amorphous InGaZnO4 (cooled at 3 K/ps), O atom (bonded to 1 Ga and 3 Zn; 2.84 Å from the defect) at an O vacancy holding one H (charge -1; as H on metal; the missing O was bonded to 1 Ga and 3 Zn; nearest metals Zn at 2.0 Å, Ga at 2.0 Å, In at 2.1 Å, Zn at 2.8 Å and Ga at 2.9 Å) by HSE06 on r2SCAN geometries (remark: such values missed their lab check; a learned potential made the glass; metals trap two of the electrons, and in HSE06 such forms are almost never as stable as charge +1) => quadrupole coupling C_Q of ¹⁷O -2.20 MHz
O vacancy near the amorphous HfO2/amorphous SiO2 interface, 0.3 Å into the amorphous HfO2 from interface 1, total charge +1, reaction: H in the O vacancy → the vacancy + H on a nearby anion by r2SCAN (remark: one path at one site in one model; not checked against measurements) => forward barrier 2.17 eV
a-HfO2 (6.7 OH/nm²), reaction C5H13O2Si* + H2 → C5H14O2Si + H* at a full inhibitor layer of trimethoxy(propyl)silane (bound by Si(nPr)(OMe)3 + H* → SiC5H13O2* + CH4O; 2.5 per nm²), simulation cell cross-section 1.19 nm² by r2SCAN+rVV10 (remark: this method missed its lab check on layers' densities and losses; one patch of a glass that a learned potential made; the reference surface relaxed to a lower form) => reaction energy (from the separated reactants to the adsorbed products) 1.69 eV, reaction energy (from the separated reactants to the separated products) 2.33 eV, desorption energy of the gaseous product 0.65 eV
pseudomorphic gold on platinum (100), 3 atomic layers thick by r2SCAN+rVV10 (remark: the program warned about an electronic state) => work function 5.25 eV, shortest distance from the first layer to substrate Pt 2.87 Å, Bader charge per atom of the first layer 0.03 e, magnitude of the top layer's Hirshfeld spin moment per atom 0.00 μB, top layer's d-band centre relative to the Fermi level -3.63 eV
α-cristobalite SiO2(101) with 4.9 single silanols per nm², etch step (*O)2Si(OH)2 + H3PO4(g) → (*O)Si(OH)2(OPO(OH)2) + *OH (H3PO4 breaking the Si-O back bond; once the site has reacted with 1 H2O), 1.63 nm² cell by ωB97M-V//r2SCAN+rVV10 (remark: not checked against measurements) => adsorption energy before reaction (negative if bound) -1.44 eV, reaction energy (from the separated reactants to the product) -0.75 eV, reaction energy (from the separated reactants to the product, at the best site found) -1.14 eV
CoCl2(10-14), reaction Co* + 2 Cl* + NH3(g) → Co vacancy + CoCl2(NH3)(g) at a top Co atom (originally bonded to 5 Cl), 1.49 nm² cell by HSE06-D3(BJ)//r2SCAN+rVV10 (remark: not checked against measurements) => overall reaction energy per atom removed 1.82 eV
pristine Mo(110), reaction MoOCl4 → MoOCl3* + Cl* at a full inhibitor layer of (dimethylamino)trimethylsilane (bound by SiMe3(NMe2) → SiC5H14N* + ½ H2; 2.0 per nm²), less one molecule per cell,, surface cell area 1.54 nm², p = 10 Pa by transition-state theory on optB88-vdW//r2SCAN+rVV10 (remark: not checked against measurements; an upper limit; with estimated vibrations) => log10 of the net rate per site in s⁻¹, ignoring competing reactions (250 °C) 4.2, log10 of the net rate per site in s⁻¹, ignoring competing reactions (400 °C) 4.1, log10 of the net rate per site in s⁻¹, ignoring competing reactions (550 °C) 4.1
the gas-phase dissociation Si(nPr)(OMe)3 → Si(nPr)(OMe)2 + OCH3 by ωB97M-V//ωB97X-D3(BJ) (remark: not checked against measurements) => bond dissociation energy at 0 K 5.27 eV
antipolar orthorhombic (Pbca) Hf0.5Zr0.5O2 with Ga on 6.25% of the cation sites and compensating vacancies on 1.56% of the O sites, clamped to the polar phase's (111) plane at -2% biaxial strain, in its own lowest orientation, one quasi-random Hf15Zr15Ga2O63 cell by r2SCAN+rVV10 => mean Bader charge of Ga 2.01 e, mean Bader charge of Hf 2.72 e, mean Bader charge of Zr 2.68 e, mean Bader charge of O -1.35 e
product complex of the gas-phase protolysis Mo(CH2CHCH2)Cp(CO)2 + HCl → Mo(CH2CHCH2)Cl(CO)2 + CpH, spin-zero state by ωB97X-D3(BJ) => Mo-C distance (bond that the reaction breaks) 2.24 Å, Mo-C Mayer bond order (bond that the reaction breaks) 2.50, H-Cl distance (bond that the reaction breaks) 2.48 Å, H-Cl Mayer bond order (bond that the reaction breaks) 0.02, Mo-Cl distance (bond that the reaction forms) 2.55 Å, Mo-Cl Mayer bond order (bond that the reaction forms) 0.86
gaseous MoSCl2⁻, quartet, anion of: dichlorosulfidomolybdenum by r2SCAN-D4//ωB97X-D3(BJ) (remark: the doublet is spin-contaminated, so the true gap may differ much) => electronic energy of the doublet relative to the quartet 0.32 eV
pristine Ir(111) surface, etch step CCl4(g) → CCl (on 1 Ir) + Cl (on 1 Ir) + 2 Cl (each on 3 Ir) (CCl4 breaking its C-Cl bond), 1.02 nm^2 surface supercell by r2SCAN+rVV10 (remark: a structure isn't fully relaxed) => Bader charge of the reacting Ir atom at the transition state 0.10 e, Bader charge of the reacting C atom at the transition state 0.35 e, Bader charge of the reacting Cl atom at the transition state -0.35 e